Calculated properties

Q: What does r²SCAN+SOC give for electron carriers in pyrochlore LHO (space group Fd-3m, No. 227)?
A: The S (900 K, doping 1e+18 cm⁻³) is -834 uV/K, the S (900 K, doping 1e+19 cm⁻³) is -635 uV/K, the S (900 K, doping 1e+20 cm⁻³) is -436 uV/K and the S (900 K, doping 1e+21 cm⁻³) is -234 uV/K.